First-principles data

additional boron atom in the amorphous Ti₃₈B₂₅N₃₇ matrix, relaxed from the largest voids, site-averaged by RPBE on r²SCAN geometries (remark: the same calculation in r2SCAN missed its lab check; a learned potential made the glass; single hops understate the barrier to diffusion) → lowest single-hop migration barrier 0.98 eV, solution energy at the transition state of the lowest-barrier hop (bulk B reference) 1.38 eV
additional boron atom in the amorphous Cu₅₀Zr₅₀ matrix, relaxed from the largest voids, site-averaged by DFT (r2SCAN) (remark: this method missed its lab check; a learned potential made the glass; single hops understate the barrier to diffusion) → lowest single-hop migration barrier 0.81 eV
additional silicon atom in the amorphous W₆₄B₂₀N₁₆ matrix, relaxed from the largest voids, site-averaged by RPBE on r²SCAN geometries (remark: the same calculation in r2SCAN missed its lab check; a learned potential made the glass; a lower path may be missing; single hops understate the barrier to diffusion) → lowest single-hop migration barrier 1.56 eV, solution energy at the transition state of the lowest-barrier hop (bulk Si reference) 1.61 eV